Simulation summary

Within rVV10, substitutional rhenium on the molybdenum site (site 1 of 3) in WMo<sub>3</sub>S<sub>4</sub>Te<sub>4</sub> in P3m1, trigonal (1 in every 9 substituted) (remark: doubtful: the moment doesn't fit the electron count, so bands are partly filled on this k-mesh) is found to have a calculated gap between filled and empty levels of 0.000 eV.